{"compound": "H4 N2 Te1 Zn1", "space_group": "P2_1, monoclinic", "system": "neutral H vacancy (site 1 of 4), 32-atom cell, from the pure elements", "method": "LDA", "remark": "doubtful: it includes the strain energy of another functional's geometry", "defect formation enthalpy ΔH_f [eV]": 1.9}
{"compound": "intermetallic NbCo4Ni", "space_group": "F-43m, cubic", "system": "neutral antisite Nb on the Co sublattice, 24-atom cell", "method": "r²SCAN", "mean outward relaxation of the nearest neighbours around the defect [angstrom]": 0.060, "largest displacement of a host atom [angstrom]": 0.115}
{"compound": "Bi4 S2 Sb2 Te7", "space_group": "P1, triclinic", "method": "rVV10", "remark": "doubtful: the gap is so narrow that the bands may be inverted", "electron band mass [m_e]": 0.12}
{"compound": "intermetallic Pd5Ag2Au2Sn3", "space_group": "Imm2, orthorhombic", "method": "PBEsol", "density of states within about 0.4 eV of the Fermi energy [states/eV per atom]": 0.388, "shear modulus (VRH average) [GPa]": 26.28, "VRH-averaged elastic modulus E [GPa]": 74.10, "Poisson's ratio (Hill)": 0.410, "longitudinal sound speed in the polycrystalline material [km s⁻¹]": 3.737, "v_t (polycrystal) [km s⁻¹]": 1.461}
{"compound": "Y2Pt4InGa", "space_group": "P-3m1", "method": "PBEsol", "density of states within about 0.4 eV of the Fermi energy [states/eV per atom]": 0.483, "shear modulus (VRH average) [GPa]": 41.60, "VRH-averaged elastic modulus E [GPa]": 113.7, "elastic stiffness c11 [GPa]": 202.1, "elastic stiffness c12 [GPa]": 141.9, "elastic stiffness c13 [GPa]": 100.7}
{"compound": "Pd6SnSb2", "space_group": "P-62m", "system": "(10-10) surface, 19.3 Å film", "method": "r²SCAN", "electron work function [eV]": 4.6}
{"compound": "intermetallic Mg5TiIr6", "space_group": "Immm, orthorhombic", "system": "(001) surface plane, 19.5 Å film", "method": "HSE06", "density of states within about 0.2 eV of the Fermi energy [states/eV per atom]": 0.292}
{"compound": "Bi3 K2 Mg4 Rb2 Sb1", "space_group": "I4mm, tetragonal", "method": "PET-OMAD-S (machine-learned potential)", "v_t (polycrystal) [km s⁻¹]": 1.633, "Debye temperature from elastic wave velocities [K]": 167.3}
{"compound": "intermetallic NbCoAl5", "space_group": "P4/mmm, tetragonal", "system": "Ir on the Co site, 1 in 4", "method": "MS-B86bl", "substitution energy [eV]": -0.8}
{"compound": "intermetallic Ru3FeGa2", "space_group": "P4/mmm, tetragonal", "system": "Co on the Fe site, 1 in 4", "method": "r²SCAN", "largest local spin magnetic moment μ_spin [Bohr magnetons]": 3.142}
{"compound": "S4 Te3 Zn7", "space_group": "R3m, rhombohedral", "system": "I on the Te site (site 1 of 3), 1 in 9", "method": "optPBE-vdW", "remark": "doubtful", "calculated width of the largest electronic gap close to E_F [eV]": 0.297}
{"compound": "ordered Li2TlAlSe0.5S3.5", "space_group": "P1, triclinic", "method": "r²SCAN", "calculated bandgap energy [eV]": 2.3}
{"compound": "B2 VRu", "space_group": "Pm-3m", "system": "Al substituting for V, 1 in 16", "method": "r²SCAN", "substitution energy [eV]": -1.9}
{"compound": "intermetallic AuNiBi2", "space_group": "P-3m1, trigonal", "system": "(10-10) surface plane, 3.8 Å film", "method": "r2SCAN+rVV10", "remark": "doubtful", "electron work function [eV]": 4.2}
{"compound": "intermetallic Mg2MoPd9", "space_group": "P4/mmm, tetragonal", "method": "PBEsol", "density of states within about 0.4 eV of the Fermi energy [states/eV per atom]": 0.780}
{"compound": "barium scandium titanium oxide Ba3ScTi2O9", "space_group": "P-3m1, trigonal", "system": "neutral O vacancy (next to 1 Sc and 1 Ti), 30-atom cell", "method": "PBEsol", "density of states within about 0.4 eV of the Fermi energy [states/eV per atom]": 0.000, "largest local spin magnetic moment μ_spin [Bohr magnetons]": 0.000}
{"compound": "intermetallic SrCu3", "space_group": "C2/m, monoclinic", "system": "neutral interstitial N, 36-atom cell", "method": "AM05", "density of states within about 0.4 eV of the Fermi energy [states/eV per atom]": 0.430}
{"compound": "C3 O1 Ti4", "space_group": "Pm-3m, cubic", "method": "WC", "volume per atom [Å³/atom]": 10}
{"compound": "intermetallic MnFeAl4", "space_group": "P4/mmm, tetragonal", "method": "HSE06", "calculated bandgap energy [eV]": 0.0}
{"compound": "sodium nickel oxide NaNiO2", "space_group": "Pmmn, orthorhombic", "system": "(100) surface plane, 5.6 Å film", "method": "PBEsol", "density of states within about 0.2 eV of the Fermi energy [states/eV per atom]": 0.725, "DOS spin polarization near E_F [%]": -60.19, "largest local spin magnetic moment μ_spin [Bohr magnetons]": 1.415}
{"compound": "SrPdIn", "space_group": "P-62m", "system": "(10-10) surface, 6.5 Å film", "method": "PBEsol", "remark": "doubtful", "density of states within about 0.2 eV of the Fermi energy [states/eV per atom]": 0.431}
{"compound": "intermetallic Hf4CoAg", "space_group": "P4/mmm, tetragonal", "system": "(110) surface plane, 4.5 Å film", "method": "mBEEF", "density of states within about 0.2 eV of the Fermi energy [states/eV per atom]": 0.961, "largest local spin magnetic moment μ_spin [Bohr magnetons]": 1.021}
{"compound": "D019 Ni3Al", "system": "(10-10) surface plane, 8.7 Å film", "method": "LDA", "remark": "doubtful", "E_surf [J/m2]": 2.4}
{"compound": "intermetallic SrRuGa", "space_group": "P4/nmm, tetragonal", "system": "(101) surface plane, 7.5 Å film", "method": "optB88-vdW", "remark": "doubtful: it includes the strain energy of another functional's geometry", "E_surf [J/m2]": 1.1}
{"compound": "Nb1 Pt1 S2 Se2", "space_group": "Pm, monoclinic", "system": "freestanding sheet, 5 layers", "method": "HSEsol", "density of states within about 0.2 eV of the Fermi energy [states/eV per atom]": 0.391}
{"compound": "scandium iridium bismuth oxide Sc2IrBiO8", "space_group": "Cmmm, orthorhombic", "method": "r2SCAN+rVV10", "remark": "not the ground state", "largest local spin magnetic moment μ_spin [Bohr magnetons]": 0.942}
{"compound": "tin lead titanium oxide SnPbTi2O6", "space_group": "I4mm, tetragonal", "method": "QSGW", "calculated bandgap energy [eV]": 3.5}
{"compound": "cubic perovskite KFeF3", "system": "O on the F site, 8.33% O", "method": "r²SCAN", "density of states within about 0.4 eV of the Fermi energy [states/eV per atom]": 0.365, "DOS spin polarization near E_F [%]": -99.99, "net spin magnetisation per cell [Bohr magnetons]": 17, "largest local spin magnetic moment μ_spin [Bohr magnetons]": 3.768}
{"compound": "Al4 Ga2 N3 P3", "space_group": "Cm, monoclinic", "system": "Fe on the Ga site (4-fold site), 1 in 4", "method": "r2SCAN+rVV10", "net spin magnetisation per cell [Bohr magnetons]": 5, "largest local spin magnetic moment μ_spin [Bohr magnetons]": 3.572}
{"compound": "ordered CaSnAs0.5P0.5", "space_group": "P4mm, tetragonal", "system": "(110) surface plane, 11.8 Å film", "method": "HSE06", "calculated bandgap energy [eV]": 0.0}
{"compound": "O1 Sr2 Te1", "space_group": "Cmcm, orthorhombic", "system": "(110) surface plane, 12.2 Å film", "method": "HSE06", "ionisation energy [eV]": 4.8}
{"compound": "scandium gallium aluminum nitride ScGaAlN3", "space_group": "P6_3mc, hexagonal", "system": "neutral Al vacancy, 36-atom cell, from the pure elements", "method": "HSE06", "remark": "doubtful: it includes the strain energy of another functional's geometry", "defect formation enthalpy ΔH_f [eV]": 8.6}